formula, system, method, remark, Bader charge of Hf (ground state) [e], "Bader charge of Hf (with the core hole, counting its charge) [e]"
fluorinated monoclinic HfO2(001) with 7.6 × 10¹⁴ bridging F atoms/cm², "surface Hf atom (bonded to 4 O and 2 F, and to S of the adsorbate; 1.0 Å below the adsorbate-free surface's top heavy atom) beside intact adsorbed EtSH, coverage 0.95 per nm²", r2SCAN on r2SCAN+rVV10 geometries, "one of several forms of this termination; the surface is metastable, as it has a lower form", 2.62, 2.75